With LAK on r2SCAN geometries, we obtain for an O atom (bonded to 1 Ga and 3 Zn; 3.46 Å from the defect) at an O vacancy (charge 0; the missing O was bonded to 2 Ga and 2 Zn; nearest metals Ga at 1.3 Å, Zn at 1.8 Å, Zn at 2.0 Å, Ga at 2.4 Å and Ga at 3.2 Å) in amorphous mixed oxide of indium, gallium and zinc in the atomic proportions 1:2:1 (remark: such values missed their lab check; a learned potential made the glass; includes a lasting rearrangement of the glass) an electric quadrupole coupling constant C_Q of the O-17 nucleus of 2.39 MHz.
Calculations on an O atom (bonded to 3 In at 2.01 to 2.18 Å) in amorphous mixed oxide of indium, gallium and zinc in the atomic proportions 2:1:1 (pristine, quenched model 8) with r2SCAN with semicore states (remark: such values missed their lab check; a learned potential made the glass) yield an electric quadrupole coupling constant C_Q of the O-17 nucleus of 4.29 MHz.
Calculations on an O atom (bonded to 2 Ga and 1 Zn; 3.59 Å from the defect) at an O vacancy with one H 2.5 Å away (charge -1; as H on metal; the missing O was bonded to 1 In and 2 Zn; the metals nearest to the vacant site are Zn at 1.2 Å, In at 1.9 Å, Zn at 2.8 Å, Ga at 3.1 Å and Ga at 3.4 Å) in amorphous InGaZnO4 with a low mass density of 5.24 g cm⁻³ with LAK on r2SCAN geometries (remark: such values missed their lab check; a learned potential made the glass; metals trap two of the electrons, and in HSE06 such forms are almost never as stable as charge +1) yield an electric quadrupole coupling constant C_Q of the O-17 nucleus of 4.89 MHz.
With LAK on r2SCAN geometries, we obtain for an O atom (bonded to 2 In and 1 Ga; 3.24 Å from the defect) at an O vacancy (charge 0; the missing O was bonded to 2 In and 1 Ga; nearest metals In at 1.7 Å, Ga at 1.8 Å, In at 2.6 Å, Zn at 3.7 Å and Ga at 3.8 Å) in amorphous mixed oxide of indium, gallium and zinc in the atomic proportions 10:1:1 (remark: such values missed their lab check; a learned potential made the glass) an electric quadrupole coupling constant C_Q of the O-17 nucleus of -4.23 MHz.
With HSE06 on r2SCAN geometries, we obtain for an O atom (bonded to 1 In and 2 Ga; 3.33 Å from the defect) at an O vacancy (charge +2; the missing O was bonded to 1 In and 2 Ga; nearest metals In at 1.9 Å, Ga at 2.0 Å, Ga at 2.6 Å, Ga at 2.7 Å and In at 3.3 Å) in amorphous InGaO_x (In/Ga = 1/5) (remark: such values missed their lab check; a learned potential made the glass; includes a lasting rearrangement of the glass) an electric quadrupole coupling constant C_Q of the O-17 nucleus of 6.15 MHz.
Calculations on an O atom (bonded to 1 Ga and 3 Zn; 2.45 Å from the defect) at an O vacancy holding two H (charge 0; as two H on metals; the missing O was bonded to 2 In and 2 Zn; nearest metals In at 2.0 Å, Zn at 2.1 Å, Zn at 2.2 Å, In at 2.9 Å and Ga at 3.1 Å) in amorphous mixed oxide of indium, gallium and zinc in the atomic proportions 1:1:4 with HSE06 on r2SCAN geometries (remark: such values missed their lab check; a learned potential made the glass; the sign means little, as η is near 1) yield an electric quadrupole coupling constant C_Q of the O-17 nucleus of 4.01 MHz.
With HSE06 on r2SCAN geometries, we obtain for an O atom (bonded to 2 Ga and 1 Zn; 3.85 Å from the defect) at an O vacancy with one H 2.6 Å away (charge -1; as H on metal; the missing O was bonded to 4 Zn; the metals nearest to the vacant site are Zn at 1.5 Å, Zn at 1.6 Å, Zn at 1.8 Å, Zn at 2.1 Å and Zn at 3.5 Å) in amorphous GaZnO_x (Ga/Zn = 1/2) (remark: such values missed their lab check; a learned potential made the glass; metals trap two of the electrons, and in HSE06 such forms are almost never as stable as charge +1) an electric quadrupole coupling constant C_Q of the O-17 nucleus of 5.40 MHz.
Calculations on an O atom (bonded to 4 Zn; 1.89 Å from the defect) at an O vacancy (charge +2; the missing O was bonded to 4 Zn; nearest metals Zn at 1.7 Å, Zn at 2.4 Å, Zn at 2.7 Å, Zn at 2.9 Å and In at 3.1 Å) in amorphous InZnO_x (In/Zn = 1/5) with DFT (r2SCAN) (remark: such values missed their lab check; a learned potential made the glass; includes a lasting rearrangement of the glass) yield an electric quadrupole coupling constant C_Q of the O-17 nucleus of 3.10 MHz and an EFG asymmetry parameter η of 0.04.
With HSE06 on r2SCAN geometries, we obtain for an O atom (bonded to 2 In and 1 Ga; 2.68 Å from the defect) at interstitial H (charge -1; as a hydroxyl; nearest metals Ga at 2.3 Å, Ga at 2.4 Å, In at 2.6 Å, In at 2.8 Å and Ga at 3.0 Å) in amorphous InGaO_x (In/Ga = 2/1) (remark: such values missed their lab check; a learned potential made the glass; it may ionize in a larger cell; metals trap two of the electrons, and in HSE06 such forms are almost never as stable as charge +1; includes a lasting rearrangement of the glass) an electric quadrupole coupling constant C_Q of the O-17 nucleus of 5.50 MHz.
Calculations on an O atom (bonded to 1 Ga and 2 Zn; 2.74 Å from the defect) at an O vacancy holding one H (charge -1; as H on metal; the missing O was bonded to 4 Zn; nearest metals Zn at 1.6 Å, Zn at 1.8 Å, Zn at 2.1 Å, Zn at 2.3 Å and Zn at 3.1 Å) in amorphous GaZnO_x (Ga/Zn = 1/5) with LAK on r2SCAN geometries (remark: such values missed their lab check; a learned potential made the glass; it may ionize in a larger cell; metals trap two of the electrons, and in HSE06 such forms are almost never as stable as charge +1) yield an electric quadrupole coupling constant C_Q of the O-17 nucleus of 4.59 MHz.
With LAK on r2SCAN geometries, we obtain for an O atom (bonded to 1 Ga and 2 Zn; 3.86 Å from the defect) at an O vacancy with one H 2.0 Å away (charge -1; as H on metal; the missing O was bonded to 2 Ga and 2 Zn; the metals nearest to the vacant site are Ga at 1.5 Å, Zn at 1.6 Å, Ga at 2.0 Å, Zn at 2.7 Å and Zn at 2.8 Å) in amorphous Ga-Zn oxide (Ga:Zn = 2:1) (remark: such values missed their lab check; a learned potential made the glass; metals trap two of the electrons) an electric quadrupole coupling constant C_Q of the O-17 nucleus of 4.89 MHz.
Calculations on an O atom (bonded to 1 Ga and 3 Zn; 2.81 Å from the defect) at an O vacancy with one H 2.9 Å away (charge -1; as H on metal; the missing O was bonded to 1 Ga and 3 Zn; the metals nearest to the vacant site are Zn at 1.7 Å, Ga at 1.7 Å, Zn at 1.7 Å, Zn at 2.6 Å and Zn at 2.9 Å) in amorphous mixed oxide of indium, gallium and zinc in the atomic proportions 1:3:6 with DFT (r2SCAN) (remark: such values missed their lab check; a learned potential made the glass; metals trap two of the electrons, and in HSE06 such forms are almost never as stable as charge +1) yield an electric quadrupole coupling constant C_Q of the O-17 nucleus of 2.33 MHz and an EFG asymmetry parameter η of 0.60.